MoRbI6 [P21/m] | r2SCAN+rVV10 | largest site-resolved magnetic moment 2.10 μ_B | Js 0.00 T | E(lowest non-FM order) − E(FM) -183 meV per magnetic atom
ScFeSrO4 [P-1] | r2SCAN+U+rVV10 | largest site-resolved magnetic moment 3.92 μ_B | Js 0.00 T | E(lowest non-FM order) − E(FM) -2 meV per magnetic atom